Simulation summary

orthorhombic IrSi (iridium monosilicide) (Pnma, no. 62), Na dissolved, chemical-potential range limited by precipitation of the pure elements or by vacancies forming spontaneously, without other compounds as competing phases by optB86b-vdW on r2SCAN geometries (remark: the same calculation in r2SCAN missed its lab check; may not be converged with the cell's size; this route is in doubt) → Q (V_Si mechanism, equilibrium, Ir-rich, from the most stable site) 3.07 eV, Si-rich equilibrium activation enthalpy of diffusion via V_Si, with its most stable site as the zero of energy 6.96 eV